Computed values

Within dielectric-dependent r²SCAN hybrid on r²SCAN geometries, P substituting for Si at an a-type threading edge dislocation (TED) in SiC (silicon carbide) (#186) (4H stacking, [0001] line with b = 1/3⟨11-20⟩, glide on (1-100), lowest-energy reconstruction found for the core, single defect per 10.1 Å length of dislocation) (remark: the same calculation in r2SCAN missed its lab check in Si; may not be converged with the cell's size; a better reconstructed core would probably bind less) is found to have a binding energy to the dislocation (positive if they attract, Fermi level at mid-gap, charge 0 at the core and +1 in the bulk) of 1.27 eV.